Calculated properties

r²SCANh run on trigonal Ga₁₆As₁₅I (P3m1) finished: computed band gap = 0.68 eV
HSEsol run on orthorhombic SrCaSiB₂O₇ (Cmm2) finished: computed band gap = 7.25 eV
r²SCAN+rVV10 run on Sn3O4F4 (P2/c) finished: computed band gap = 2.97 eV
DFT (r2SCAN) run on rhombohedral NaNi₂Pt₄Au₃ (R3̄m) finished: computed band gap = 0.00 eV